Within CCSD(T)//ωB97X-D3(BJ), the gas-phase dissociative ionization e⁻ + AsCl2(OiPr) → AsCl2 + OiPr⁺ (rearranged) + 2 e⁻ (remark: not checked against measurements) is found to have a thermochemical threshold at 0 K of 9.05 eV.
Within RPBE//r2SCAN+rVV10, the reaction O(surface) + F2(g) → 2 F(surface) + 1/2 O2(g) on rearranged form of fluorinated wurtzite ZnO(10-10), with F, after replacing 0.7 O per nm² by 2 F each (1.34 nm² cell) (remark: not checked against measurements) is found to have an average ΔE of reaction over the coverage range from zero to the present coverage of -3.44 eV.
Within r²SCAN, a Zn atom (bonded to 4 O; 3.78 Å from the defect) at an O vacancy holding one H (charge +1; as H on metal; the missing O was bonded to 3 In; nearest metals In at 1.7 Å, In at 2.0 Å, In at 3.3 Å, Zn at 3.5 Å and In at 3.6 Å) in amorphous In-Zn mixed oxide with a molar In-to-Zn ratio of 2:1 (remark: such values missed their lab check; a learned potential made the glass; includes a lasting rearrangement of the glass) is found to have a zinc-67 quadrupolar coupling C_Q of 16.9 MHz and an EFG tensor asymmetry of 0.63.
Within RPBE, AlN (F-43m) (in tension along [110], other stresses relaxed) is found to have a Cauchy stress at 1% tensile strain of 2.97 GPa, a Cauchy stress at 2.5% tensile strain of 7.06 GPa, a Cauchy stress at 5% tensile strain of 13.1 GPa, a Cauchy stress at 7.5% tensile strain of 18.1 GPa, a Cauchy stress at 10% tensile strain of 22.2 GPa and a Cauchy stress at 12.5% tensile strain of 25.5 GPa.